Calculated properties

HSE06-D3(BJ)//r2SCAN+rVV10 predicts that the reaction Ru(tmm)(CO)3 → Ru(tmm)(CO)2* + CO (Ru(tmm)(CO)3 = tricarbonyl(trimethylenemethane)ruthenium) at a full inhibitor layer of benzoic acid (bound by PhCOOH + NH2* → C7H5O2* + NH3; 4.3 per nm²) on amorphous Si3N4 with 4.3 NH2 and 4.3 NH per nm² (1.16 nm² cell) (remark: not checked against measurements; from a constrained structure, not a true saddle; its edge-sharing tetrahedra may be unusually reactive; one patch of a glass that a learned potential made; the slab has a lower form) has an ETS − E(separated reactants) of 5.03 eV, a reaction barrier from the adsorbed state of 5.56 eV and a ΔETS = ETS(with inhibitor) − ETS(without inhibitor), best site on each surface of 4.19 eV.

HISS predicts that a vacant Al site in 2H-aluminum nitride (total magnetic moment 3 μB for q = 0 and 2 μB for q = -1) (remark: such values missed their lab check) has a full width at half maximum of the emission band at 0 K for electron capture at charge 0 of 0.51 eV and an emission FWHM at 0 K for hole capture in charge state -1 of 0.51 eV.

scalar-relativistic Hartree-Fock gives an isolated He⁰–Y⁰ atom pair (zero of energy at infinitely separated atoms, lowest electronic state obtained) (remark: not checked against measurements) an interatomic potential at 3.5 Å of 0.078 eV.

r2SCAN+rVV10 predicts that a free-standing (011) film of 8 cation layers cut from polar orthorhombic (Pca21) Hf0.5Zr0.5O2 (polar axis c, Hf and Zr in alternate planes, with 1 H2O taken up on each face and 1 × (H⁺ taken off on the positive face and H⁺ added on the negative face) per 37 Å² cell) (remark: the same calculation in HSE06 missed its lab check; sensitive to the arrangement of H; the k-mesh can miss a band edge) has an ionization energy from the bulk VBM at the positive polar surface of 7.40 eV and a depth of the bulk valence band maximum below the vacuum level of the negative polar face of 7.13 eV.